Calculated properties

According to DFT-LDA, P21/c HfO2 with 6.25% of the cations replaced by Al and 6.25% by Ta (fully relaxed Hf28Al2Ta2O64 supercell, one special quasi-random structure) (remark: not checked against measurements) has an average high-frequency dielectric constant ε∞ of 4.98. At the r2SCAN+rVV10 level, polar orthorhombic ZrO2 (No. 29) with 3.12% of the anions replaced by N and 1.56% of the O sites vacant to balance charge (σ = 0, Zr32O61N2 supercell) (remark: not checked against measurements) shows an average high-frequency dielectric constant ε∞ of 5.14. At the HSE06 hybrid DFT level, Te-substituted Pca2₁ Hf0.5Zr0.5O2, 12.5% of cation sites (fully relaxed Hf14Zr14Te4O64 supercell, one special quasi-random structure) (remark: not checked against measurements) shows an average high-frequency dielectric constant ε∞ of 4.78. According to r2SCAN+rVV10, monoclinic HfO2, space group P21/c, with Si substituted on 18.8% of the cation sublattice (fully relaxed Hf26Si6O64 supercell, one special quasi-random structure) (remark: not checked against measurements; the monoclinic phase is strongly distorted) has an average high-frequency dielectric constant ε∞ of 4.38. According to r2SCAN+rVV10, Ce-doped t-ZrO2 (P42/nmc, 6.25% Ce on cation sites) (polar-phase (001) in-plane lattice, ε∥ = -3%, this phase in its lowest-energy epitaxial orientation, single quasirandom Zr30Ce2O64 supercell) (remark: not checked against measurements) has an average high-frequency dielectric constant ε∞ of 5.22. At the DFT (PBEsol) level, 12.5 cat.% Y + 6.25 cat.% Ce co-doped tetragonal Hf0.5Zr0.5O2 (P42/nmc) with compensating O vacancies on 3.12% of O sites (fully relaxed Hf13Zr13Y4Ce2O62 supercell, one special quasi-random structure) (remark: not checked against measurements; the tetragonal cell is distorted, and is tetragonal only on average; nearer to cubic than to tetragonal) shows an average high-frequency dielectric constant ε∞ of 5.39. At the r2SCAN+rVV10 level, monoclinic (P21/c) ZrO2 with Ge on 6.25% of the cation sites, with the dopants filling adjacent cation planes in turn, normal to the polar phase's c axis (stress-free, Zr30Ge2O64 cell) (remark: not checked against measurements) shows an average high-frequency dielectric constant ε∞ of 4.83. At the r2SCAN meta-GGA level, HfO2 with the monoclinic P21/c structure, Dy acceptors on 18.8% of the cation sublattice, O-site vacancies (4.69%) providing charge compensation (fully relaxed Hf26Dy6O61 supercell, one special quasi-random structure) (remark: not checked against measurements) shows an average high-frequency dielectric constant ε∞ of 4.38. At the DFT-LDA level, Ce-substituted Pca2₁ HfO2, 25% of cation sites (fully relaxed Hf24Ce8O64 supercell, one special quasi-random structure) (remark: not checked against measurements) shows an average high-frequency dielectric constant ε∞ of 5.85. At the DFT (PBEsol) level, monoclinic (P21/c) HfO2 with Sc on 3.12% of cation sites and F on 1.56% of anion sites (fully relaxed Hf31ScO63F supercell, one special quasi-random structure) (remark: not checked against measurements) shows an average high-frequency dielectric constant ε∞ of 4.91. At the r2SCAN+rVV10 level, monoclinic (P21/c) Hf0.5Zr0.5O2 with La on 6.25% of the cation sites, Ga on 6.25% of the cation sites and compensating vacancies on 3.12% of the O sites (stress-free, one quasi-random Hf14Zr14La2Ga2O62 cell) (remark: not checked against measurements) shows an average high-frequency dielectric constant ε∞ of 4.66. At the r2SCAN meta-GGA level, P21/c HfO2 with 3.12% of the cations replaced by In and 3.12% by Ta (fully relaxed Hf30InTaO64 supercell, one special quasi-random structure) (remark: not checked against measurements) shows an average high-frequency dielectric constant ε∞ of 4.57. According to DFT (PBEsol), 6.25 cat.% Y + 6.25 cat.% Gd co-doped tetragonal HfO2 (P42/nmc) with compensating O vacancies on 3.12% of O sites (fully relaxed Hf28Y2Gd2O62 supercell, one special quasi-random structure) (remark: not checked against measurements; the tetragonal cell is distorted, and is tetragonal only on average) has an average high-frequency dielectric constant ε∞ of 5.04. At the DFT-LDA level, t-phase ZrO2 (space group P42/nmc) with 6.25 cation% Y and 6.25 cation% Ta (polar-phase (001) in-plane lattice, ε∥ = 0%, this phase in its lowest-energy epitaxial orientation, single quasirandom Zr28Y2Ta2O64 supercell) (remark: not checked against measurements) shows an average high-frequency dielectric constant ε∞ of 5.51. According to r2SCAN+rVV10, monoclinic ZrO2, space group P21/c, with Ti substituted on 18.8% of the cation sublattice (fully relaxed Zr26Ti6O64 supercell, one special quasi-random structure) (remark: not checked against measurements) has an average high-frequency dielectric constant ε∞ of 5.18. According to DFT-LDA, 6.25 cat.% Al + 3.12 cat.% Ge co-doped tetragonal Hf0.5Zr0.5O2 (P42/nmc) with compensating O vacancies on 1.56% of O sites (fully relaxed Zr15Hf14Al2GeO63 supercell, one special quasi-random structure) (remark: not checked against measurements; the tetragonal cell is distorted, and is tetragonal only on average) has an average high-frequency dielectric constant ε∞ of 5.17. At the r2SCAN meta-GGA level, monoclinic (P21/c) HfO2 with In on 6.25% of the cation sites and compensating vacancies on 1.56% of the O sites (stress-free, one quasi-random Hf30In2O63 cell) (remark: not checked against measurements) shows an average high-frequency dielectric constant ε∞ of 4.51. According to r2SCAN+rVV10, Hf0.5Zr0.5O2 in the tetragonal P42/nmc structure with Mg replacing 3.12% of the cations, charge-balanced by vacancies on 1.56% of the O sites (polar-phase (001) in-plane lattice, ε∥ = +1%, this phase in its lowest-energy epitaxial orientation, single quasirandom Zr16Hf15MgO63 supercell) (remark: not checked against measurements; the tetragonal cell is distorted, and is tetragonal only on average) has an average high-frequency dielectric constant ε∞ of 4.82. According to DFT-LDA, polar orthorhombic (Pca2_1) HfO2, Mo on 6.25% of cation sites, compensating cation vacancies on 3.12% of cation sites (fully relaxed Hf29Mo2O64 supercell, one special quasi-random structure) (remark: not checked against measurements) has an average high-frequency dielectric constant ε∞ of 5.44. At the HSE06 hybrid DFT level, 6.25 cat.% Al + 6.25 cat.% Ga co-doped tetragonal ZrO2 (P42/nmc) with compensating O vacancies on 3.12% of O sites (fully relaxed Zr28Al2Ga2O62 supercell, one special quasi-random structure) (remark: not checked against measurements; the tetragonal cell is distorted, and is tetragonal only on average) shows an average high-frequency dielectric constant ε∞ of 4.52. According to r2SCAN+rVV10, HfO2 in the tetragonal P42/nmc structure with Ca replacing 3.12% of the cations, charge-balanced by vacancies on 1.56% of the O sites (polar-phase (001) in-plane lattice, ε∥ = -1%, this phase in its lowest-energy epitaxial orientation, single quasirandom Hf31CaO63 supercell) (remark: not checked against measurements) has an average high-frequency dielectric constant ε∞ of 4.71. According to r2SCAN meta-GGA, Hf0.5Zr0.5O2 in the tetragonal P42/nmc structure with Al replacing 6.25% of the cations, charge-balanced by vacancies on 1.56% of the O sites (polar-phase (001) in-plane lattice, ε∥ = -3%, this phase in its lowest-energy epitaxial orientation, single quasirandom Hf15Zr15Al2O63 supercell) (remark: not checked against measurements; the tetragonal cell is distorted, and is tetragonal only on average) has an average high-frequency dielectric constant ε∞ of 4.73. At the r2SCAN+rVV10 level, polar orthorhombic (Pca2_1) Hf0.5Zr0.5O2, Y on 3.12% of cation sites, Gd on 3.12% of cation sites, compensating O vacancies on 1.56% of O sites (fully relaxed Hf15Zr15YGdO63 supercell, one special quasi-random structure) (remark: not checked against measurements) shows an average high-frequency dielectric constant ε∞ of 4.83. At the DFT (PBEsol) level, ZrO2 in the tetragonal P42/nmc structure with Ba replacing 6.25% of the cations, charge-balanced by vacancies on 3.12% of the O sites (polar-phase (111) in-plane lattice, ε∥ = 0%, this phase in its lowest-energy epitaxial orientation, single quasirandom Zr30Ba2O62 supercell) (remark: not checked against measurements; the tetragonal cell is distorted, and is tetragonal only on average) shows an average high-frequency dielectric constant ε∞ of 5.48. At the HSE06 hybrid DFT level, monoclinic Hf0.5Zr0.5O2, space group P21/c, with Sn substituted on 6.25% of the cation sublattice (fully relaxed Hf15Zr15Sn2O64 supercell, one special quasi-random structure) (remark: not checked against measurements) shows an average high-frequency dielectric constant ε∞ of 4.38. At the r2SCAN+rVV10 level, Ce-substituted Pca2₁ Hf0.5Zr0.5O2, 6.25% of cation sites (fully relaxed Hf15Zr15Ce2O64 supercell, one special quasi-random structure) (remark: not checked against measurements) shows an average high-frequency dielectric constant ε∞ of 5.03. According to DFT (PBEsol), tetragonal (P42/nmc) ZrO2 (clamped to the polar phase's (101) plane at -2% biaxial strain, in its own lowest orientation) (remark: not checked against measurements) has an average high-frequency dielectric constant ε∞ of 5.58. According to DFT (PBEsol), 12.5 cat.% Al + 6.25 cat.% Ti co-doped tetragonal Hf0.5Zr0.5O2 (P42/nmc) with compensating O vacancies on 3.12% of O sites (fully relaxed Hf13Zr13Al4Ti2O62 supercell, one special quasi-random structure) (remark: not checked against measurements; the tetragonal cell is distorted, and is tetragonal only on average) has an average high-frequency dielectric constant ε∞ of 5.10. According to DFT-LDA, ZrO2 in the tetragonal P42/nmc structure with Sc replacing 6.25% of the cations, charge-balanced by vacancies on 1.56% of the O sites (fully relaxed Zr30Sc2O63 supercell, one special quasi-random structure) (remark: not checked against measurements) has an average high-frequency dielectric constant ε∞ of 5.55. At the r2SCAN meta-GGA level, tetragonal (P42/nmc) HfO2 with Nd on 18.8% of the cation sites and compensating vacancies on 4.69% of the O sites (stress-free, one quasi-random Hf26Nd6O61 cell) (remark: not checked against measurements; the tetragonal cell is distorted, and is tetragonal only on average; nearer to cubic than to tetragonal) shows an average high-frequency dielectric constant ε∞ of 4.61. According to r2SCAN meta-GGA, monoclinic (P21/c) ZrO2 with Gd on 3.12% of cation sites and F on 1.56% of anion sites (fully relaxed Zr31GdO63F supercell, one special quasi-random structure) (remark: not checked against measurements) has an average high-frequency dielectric constant ε∞ of 4.80. According to r2SCAN+rVV10, P21/c ZrO2 with 6.25% of the cations replaced by La and 6.25% by V (fully relaxed Zr28La2V2O64 supercell, one special quasi-random structure) (remark: not checked against measurements) has an average high-frequency dielectric constant ε∞ of 5.01.